Calculated properties

Crystal & Symmetry & System & Method & Strain energy per atom [meV atom⁻¹] & avg. in-plane stress (+ = tension) [GPa] \\
\hline
AgCuGa2O4 & P-6m2 & -2.4% biaxial strain in the (0001) plane & PET-OMat-S (machine-learned potential) & 11.97 & -7.061 \\